| Crystal | System | Method | Bond-forming Si···Br distance [Å] | MBO(Si···Br) for the bond being formed |
|---|---|---|---|---|
| transition-state structure for vapor-phase formation of MoO2BrCl and SiBr(OSiH3)3 from MoO2Br2 and SiCl(OSiH3)3 | singlet path; second reactant: a molecular model of a chloride; surface modeled: silica | ωB97X-D3(BJ) | 2.50 | 0.62 |